Q: What does AK13 give for BaNiO2 [Cmcm] (under biaxial strain of +1.6% in the (100) plane) (remark: doubtful)?
A: The average electron effective mass is 2.23 mₑ.

Q: What does rev-vdW-DF2 give for a 2D sheet of WMo2S6?
A: The average electron effective mass is 0.39 mₑ.

Task: estimate the DFT (r2SCAN) result for C10H8Cl2CuI2N2 [P-1] (+1.5% [100] uniaxial strain, lateral dimensions fixed) (remark: doubtful).
Answer: average electron effective mass 3.20 mₑ

Q: What does DFT-PBEsol give for Cs4Au2AsP [Amm2]?
A: The average electron effective mass is 0.38 mₑ.